## wurtzite ZnO (space group P63mc), interstitial He, in the lowest form on its migration path
PBEsol results
remark: not checked against measurements
lowest principal value of the elastic dipole (positive if it expands the crystal) (charge 0): 1.9 eV
middle principal value of the elastic dipole (positive if it expands the crystal) (charge 0): 3.2 eV
highest principal value of the elastic dipole (positive if it expands the crystal) (charge 0): 3.2 eV

## gas-phase ion-pair formation e⁻ + SiCl3(StBu) → SiCl2(StBu)⁺ + Cl⁻ + e⁻
ωB97M-V//ωB97X-D3(BJ) results
remark: not checked against measurements
thermochemical threshold energy at 0 K: 7.85 eV

## hydrogen–potassium neutral-atom pair in isolation, lowest-lying state found, measured from the free-atom dissociation limit
scalar-relativistic Hartree-Fock results
remark: not checked against measurements
interaction energy (1.2 Å apart): 5.549 eV
interaction energy (1.3 Å apart): 3.959 eV
interaction energy (1.4 Å apart): 2.651 eV
interaction energy (1.5 Å apart): 1.634 eV
interaction energy (1.6 Å apart): 0.857 eV
interaction energy (1.8 Å apart): -0.151 eV

## aqueous oxidation of the Si-Si bond of SiHF-Si on an edge of a ten-atom cage cut from silicon and capped with H, as on a (100) face (a cluster model of silicon) by peracetic acid, reactants plus 3 explicit H2O, etchant conc. 1 M, multistep oxidative route
ωB97M-V/C-PCM//B3LYP-D4 results
remark: this method missed its lab check
Gibbs energy of the reactant complex relative to the separated reactants (25 °C): 26.4 kJ/mol
Gibbs energy of the intermediate relative to the separated reactants (adduct, 25 °C): 53.0 kJ/mol
Gibbs energy of the product complex relative to the separated reactants (25 °C): -476.9 kJ/mol

## In atom inserted into amorphous Si₃N₄, EF halfway between the valence and conduction band edges
DD-PBE0 on r²SCAN geometries results
remark: not checked against measurements; a learned potential made the glass; the guest binds to a flaw of the glass in some cells
most stable charge state: 1 e

## atomic Cl adsorbed on bare WC(0001), ending in W, adsorbate density 1.14 nm^-2
vdW-DF2 results
remark: the same calculation in r2SCAN+rVV10 missed its lab check
adsorption energy (negative if bound): -3.95 eV
adsorption energy (against half a free Cl2 molecule): -2.81 eV

## free-standing (1̄11) slab of monoclinic (P21/c) HfO₂ with 6 cation layers, Hf-site Be doping in the outermost metal layer, 1 Be and 1 vacant O site per 44 Å² of film, uncapped
one-shot HSE06 on r²SCAN+rVV10 orbitals and geometries results
remark: not checked against measurements
solution energy (taking up wurtzite BeO and giving off monoclinic HfO2): 1.027 eV per Be

## bare Ru(0001) slab, reaction Ru(EtCp)2 → C14H17Ru* + H* (by C-H scission; Ru(EtCp)2 = bis(ethylcyclopentadienyl)ruthenium) at a full inhibitor layer of 1,2-ethanedithiol (bound by ethanedithiol → C2H5S2* + ½ H2; 3.2 per nm²), slab cell with a surface area of 1.57 nm²
rev-vdW-DF2//r²SCAN+rVV10 results
remark: not checked against measurements; other bonds change too; the inhibitors move aside, over an unknown barrier
reaction energy (from the separated reactants to the adsorbed products): 0.24 eV

## hydrogen transfer from adsorbed Ta(CH₃O)₃(NH₂) to the N-terminated ε-TaN(101̄1) surface to form adsorbed Ta(CH₃O)₃(NH)
rev-vdW-DF2 results
remark: this method missed its lab check; a stray imaginary mode, so a lower structure may lie near
activation barrier from the adsorbed reactant: 1.06 eV

## amorphous Al₂O₃ surface bearing 7.2 OH per square nanometre, etch step *Al + *OH + HF(g) + NH3(g) → *Al-F + H2O(g) + NH3(g) (HF turning OH into H2O, with NH3 as the proton's relay), A = 1.11 nm² per surface cell
ωB97M-V//r²SCAN+rVV10 results
remark: not checked against measurements; one patch of a glass that a learned potential made; other bonds change too; the surface is metastable, as it has a lower form
reaction energy (from the separated reactants to the separated products, at the best site found): -0.70 eV

## W(CO)₆ on bare TiO₂ anatase (101), undissociated, 0.86 molecules/nm²
r²SCAN+rVV10 results
remark: not checked against measurements
adsorption energy (negative if bound): -0.89 eV

## Ga-doped SiGe (F-43m, 6.25% of Si sites substituted, 1.5×10²¹ cm⁻³), non-SOC calculation, ordered alloy host at its undoped r2SCAN lattice constants, periodic neutral impurity array
LAK on r²SCAN geometries results
remark: not checked against measurements
energy of the conduction valley at L relative to the band edge (undoped host): 0.451 eV
change on doping in the energy of the conduction valley at L relative to the band edge: 0.017 eV